[DD-PBE0 on HSE06 geometries] w-AlN, Be_Al–Si_Al center, charge +1, spin 1/2, about Cs symmetry, nucleus: N with 4 Al at 1.89 Å, 2.89 Å from the atom with the most spin: ¹⁴N Fermi contact hyperfine constant = 3.54 MHz, ¹⁴N dipolar HFCC A_dip (A∥ = A_iso + 2A_dip) = 2.58 MHz, ¹⁴N nuclear quadrupole coupling constant = 0.20 MHz, local spin population from Voronoi analysis = 0.044 electrons
[r²SCAN on HSE06 geometries] c-BN, C_B–V_N center, charge +1, spin 1/2, about C3v symmetry, nucleus: N with 1 C at 1.47 Å and 3 B at 1.58 to 1.59 Å, 1.47 Å from the atom with the most spin, mean of 3 alike (remark: in a test radical the isotropic part was over 25% off the all-electron value): ¹⁴N Fermi contact hyperfine constant = 2.74 MHz, ¹⁴N dipolar HFCC A_dip (A∥ = A_iso + 2A_dip) = 1.99 MHz